a-SiO2 slab with 4.1 surface OH per nm², inhibitor layer of 2,2,6,6-tetramethyl-3,5-heptanedione (enol) (bound by Hthd + OH* → C11H19O2* + H2O), 1.45 nm² supercell, coverage of 0.7 molecules/nm²; r2SCAN+rVV10 (remark: one patch of a glass that a learned potential made; the slab has a lower form); top of the occupied states of the slab on the absolute (vacuum) energy scale: -6.54 eV; energy of the slab's lowest empty electronic level with the vacuum level at zero: -2.77 eV
TiCl4 in solid form, molecular crystal, space group P21/c, Z = 4 in the primitive cell; r2SCAN+rVV10//rev-vdW-DF2 (remark: the same calculation in rev-vdW-DF2 missed its lab check on differences between like compounds; melting and decomposition are ignored); log10 of the vapor pressure in Pa at -100 °C: -1.8; log10 of the vapor pressure in Pa at -50 °C: 1.6; log10 of the vapor pressure in Pa at 0 °C: 3.7; log10 of the vapor pressure in Pa at 25 °C: 4.5; temperature for a sublimation pressure of 1 Torr: 233 K
the gas-phase reaction CH3CH2NHCH3 → CH3NH2 + C2H4; PBE0-D3(BJ) (remark: not checked against measurements); heat of reaction, ΔH, at 298 K: 93.7 kJ mol⁻¹; entropy of reaction at 298 K and 1 bar: 151 J/(mol K)
gas-phase reaction GaH2(tBu) → GaH + isobutane; CCSD(T)//ωB97M-V (remark: not checked against measurements); Δ‡H at 298 K (one step): 216.4 kJ mol⁻¹